First-principles data

| Compound | Space group | System | Theory | Remark | Result |
|---|---|---|---|---|---|
| orthorhombic In2AlP2As | Imm2, orthorhombic | - | HSE06@PBE | - | calculated smallest direct gap 1.529 eV |
| ScGeBiTe4 | R3m | - | r²SCAN+rVV10 | - | m_h* (harmonic average over directions) 0.340 mₑ |
| TaNbCo4 | F-43m | neutral Co vacancy, 24-atom cell, from the pure elements | SevenNet-l3i5 (machine-learned potential) | - | ΔE_f 1.59 eV |
| cubic LiMg2Ag(110) surface | Fm-3m, cubic | 4.7 Å film | PBEsol | - | D(E) averaged from about 0.2 eV below to about 0.2 eV above E_F 0.569 states/eV per atom |
| NiAs-type IrSn(10-10) surface | - | 6.9 Å film | r2SCAN | doubtful: it includes the strain energy of another functional's geometry | γ_surf 1.29 J m-2 |
| A-type Y2O3 | P-3m1 | (0001) surface, 11.8 Å film | LDA | - | valence band maximum below the vacuum level 6.74 eV |
| rhombohedral TiWMoC2 | R3m, rhombohedral | - | r2SCAN | - | D(E) averaged from about 0.4 eV below to about 0.4 eV above E_F 0.564 states/eV per atom |
| MgCu2O3 | Pmmn | (100) surface, 8.1 Å film | PW91 | - | net spin moment 0.00 μB per atom |